DFT results

Compound, Space group, System, Theory, Result, experiment
In2AlN3, Cmc21, "neutral In-on-Al antisite, 36-atom cell", PBEsol, mean outward shift of the defect site's first shell of neighbours 0.199 Å; largest shift of a host atom 0.205 Å, -
InN, F-43m, -, PBE0, calculated band gap 1.05 eV, "band gap 0.61 eV (zincblende, direct)"
SiSn, Pmma, "(001) surface, 12.2 Å film, hydrogen-capped", PBE, electron affinity 4.15 eV, -
RuIr(11-20), #187, 4.1 Å thick film, BLYP, work function 4.57 eV, -